formula	symmetry	functional	unscreened free-carrier plasma energy ħω_p [eV]	minimum unscreened ħω_p over polarizations [eV]	lowest volume plasmon energy E_p [eV]	localized surface plasmon resonance quality factor −ε_1/ε_2 at 633 nm	absorptance averaged over the solar spectrum in the opaque limit [%]	daylight transmission at 10 nm thickness [%]
La3Au3Zn8	#12	DFT (r2SCAN)	3.40	2.54	12.27	0.33	35	23